First-principles data

Compound & Space group & Method & Nearest neighbours (B–N) [Å] & Nearest neighbours (Ba–N) [Å] & Nearest neighbours (Sr–N) [Å] \\
\hline
Ba2SrBN3 & P4/mmm & r²SCAN & 1.35 & 2.49 & 2.85 \\